First-principles data

r2SCAN gives Y4IrGa3 (No. 25) a mean Bader basin volume (Y) of 17.3 Å³, a mean Bader basin volume (Ir) of 32.6 Å³ and a mean Bader basin volume (Ga) of 28.0 Å³.

r2SCAN+rVV10 gives TlRaVS4 (P21/m) a mean Bader basin volume (Tl) of 31.6 Å³, a mean Bader basin volume (Ra) of 29.9 Å³, a mean Bader basin volume (V) of 9.5 Å³ and a mean Bader basin volume (S) of 31.7 Å³.

r2SCAN gives HoAl3C3 (No. 194) a mean Bader basin volume (Ho) of 13.6 Å³, a mean Bader basin volume (Al) of 4.5 Å³ and a mean Bader basin volume (C) of 19.9 Å³.

r2SCAN+rVV10 predicts that Pa3TeI7 (No. 156) has a mean Bader basin volume (Pa) of 24.4 Å³, a mean Bader basin volume (Te) of 44.4 Å³ and a mean Bader basin volume (I) of 44.9 Å³.

r2SCAN predicts that Ta3Mn2Rh (No. 123) has a mean Bader basin volume (Ta) of 14.4 Å³, a mean Bader basin volume (Mn) of 13.5 Å³ and a mean Bader basin volume (Rh) of 18.2 Å³.

r2SCAN predicts that Hf4Ru3Cu (No. 47) has a mean Bader basin volume (Hf) of 13.4 Å³, a mean Bader basin volume (Ru) of 21.5 Å³ and a mean Bader basin volume (Cu) of 16.9 Å³.

r2SCAN predicts that Ca3Zn2Sn7 (No. 10) has a mean Bader basin volume (Ca) of 15.9 Å³, a mean Bader basin volume (Zn) of 19.6 Å³ and a mean Bader basin volume (Sn) of 32.8 Å³.

r2SCAN predicts that Ba2Zn2Sn (No. 65) has a mean Bader basin volume (Ba) of 28.8 Å³, a mean Bader basin volume (Zn) of 27.2 Å³ and a mean Bader basin volume (Sn) of 43.8 Å³.

r2SCAN predicts that TlScF4 (C2/c) has a mean Bader basin volume (Tl) of 29.0 Å³, a mean Bader basin volume (Sc) of 8.2 Å³ and a mean Bader basin volume (F) of 15.3 Å³.

r2SCAN predicts that SmIr2P2 (P4/nmm) has a mean Bader basin volume (Sm) of 16.5 Å³, a mean Bader basin volume (Ir) of 18.5 Å³ and a mean Bader basin volume (P) of 14.0 Å³.

r2SCAN+rVV10 gives Ba3CaLa2Te6 (C2/m) a mean Bader basin volume (Ba) of 29.3 Å³, a mean Bader basin volume (Ca) of 15.3 Å³, a mean Bader basin volume (La) of 25.0 Å³ and a mean Bader basin volume (Te) of 49.4 Å³.

r2SCAN predicts that AgAl2 (No. 129) has a mean Bader basin volume (Ag) of 18.7 Å³ and a mean Bader basin volume (Al) of 15.1 Å³.

r2SCAN gives Y5Ag (P4/mmm) a mean Bader basin volume (Y) of 28.7 Å³ and a mean Bader basin volume (Ag) of 33.3 Å³.

r2SCAN predicts that TiV5Fe6 (Cmmm) has a mean Bader basin volume (Ti) of 9.8 Å³, a mean Bader basin volume (V) of 10.8 Å³ and a mean Bader basin volume (Fe) of 15.0 Å³.

r2SCAN predicts that Ca2CuAg (No. 11) has a mean Bader basin volume (Ca) of 16.3 Å³, a mean Bader basin volume (Cu) of 31.8 Å³ and a mean Bader basin volume (Ag) of 36.7 Å³.

r2SCAN gives MnPd4PtP (No. 123) a mean Bader basin volume (Mn) of 10.6 Å³, a mean Bader basin volume (Pd) of 15.7 Å³, a mean Bader basin volume (Pt) of 18.9 Å³ and a mean Bader basin volume (P) of 12.2 Å³.

r2SCAN predicts that NaCoTiSe3 (P21/m) has a mean Bader basin volume (Na) of 10.0 Å³, a mean Bader basin volume (Co) of 12.9 Å³, a mean Bader basin volume (Ti) of 9.8 Å³ and a mean Bader basin volume (Se) of 31.0 Å³.

r2SCAN+rVV10 gives CeTbSe2S (No. 63) a mean Bader basin volume (Ce) of 20.6 Å³, a mean Bader basin volume (Tb) of 16.4 Å³, a mean Bader basin volume (Se) of 32.0 Å³ and a mean Bader basin volume (S) of 28.6 Å³.

r2SCAN+rVV10 gives Rb3Dy3NpS8 (No. 166) a mean Bader basin volume (Rb) of 27.9 Å³, a mean Bader basin volume (Dy) of 15.8 Å³, a mean Bader basin volume (Np) of 19.0 Å³ and a mean Bader basin volume (S) of 33.0 Å³.

r2SCAN predicts that Mg2PdAg5 (No. 55) has a mean Bader basin volume (Mg) of 6.0 Å³, a mean Bader basin volume (Pd) of 21.9 Å³ and a mean Bader basin volume (Ag) of 20.4 Å³.

r2SCAN+rVV10 predicts that C12H15NO6 (No. 4) has a mean Bader basin volume (C) of 8.4 Å³, a mean Bader basin volume (H) of 5.9 Å³, a mean Bader basin volume (O) of 16.1 Å³ and a mean Bader basin volume (N) of 13.6 Å³.

r2SCAN+U predicts that HgPuV2O8 (C2/m) has a mean Bader basin volume (Hg) of 22.4 Å³, a mean Bader basin volume (Pu) of 16.3 Å³, a mean Bader basin volume (V) of 7.7 Å³ and a mean Bader basin volume (O) of 17.2 Å³.

r2SCAN gives Sc3Ge2 (R-3) a mean Bader basin volume (Sc) of 13.4 Å³ and a mean Bader basin volume (Ge) of 32.3 Å³.

r2SCAN predicts that Hf2PtZn (No. 123) has a mean Bader basin volume (Hf) of 14.7 Å³, a mean Bader basin volume (Pt) of 24.0 Å³ and a mean Bader basin volume (Zn) of 18.3 Å³.

r2SCAN predicts that Zr3SnO8 (I-42m) has a mean Bader basin volume (Zr) of 9.9 Å³, a mean Bader basin volume (Sn) of 10.2 Å³ and a mean Bader basin volume (O) of 12.1 Å³.

r2SCAN gives Sr3ZrF10 (No. 63) a mean Bader basin volume (Sr) of 16.3 Å³, a mean Bader basin volume (Zr) of 9.2 Å³ and a mean Bader basin volume (F) of 13.5 Å³.

r2SCAN gives Bi(SO4)F (No. 12) a mean Bader basin volume (Bi) of 16.6 Å³, a mean Bader basin volume (S) of 3.6 Å³, a mean Bader basin volume (O) of 15.8 Å³ and a mean Bader basin volume (F) of 15.4 Å³.

r2SCAN gives Ni8ZnGe2 (No. 71) a mean Bader basin volume (Ni) of 11.4 Å³, a mean Bader basin volume (Zn) of 10.7 Å³ and a mean Bader basin volume (Ge) of 12.6 Å³.

r2SCAN predicts that Mg2Cu5Zn5 (No. 47) has a mean Bader basin volume (Mg) of 6.9 Å³, a mean Bader basin volume (Cu) of 16.2 Å³ and a mean Bader basin volume (Zn) of 15.8 Å³.

r2SCAN+rVV10 predicts that K3Ac3US8 (No. 166) has a mean Bader basin volume (K) of 22.0 Å³, a mean Bader basin volume (Ac) of 25.5 Å³, a mean Bader basin volume (U) of 20.0 Å³ and a mean Bader basin volume (S) of 37.1 Å³.

r2SCAN+rVV10 gives Hg4AsI5 (Cmce) a mean Bader basin volume (Hg) of 26.2 Å³, a mean Bader basin volume (As) of 21.8 Å³ and a mean Bader basin volume (I) of 46.2 Å³.

r2SCAN gives NiSi2P3 (Imm2) a mean Bader basin volume (Ni) of 13.6 Å³, a mean Bader basin volume (Si) of 9.0 Å³ and a mean Bader basin volume (P) of 23.7 Å³.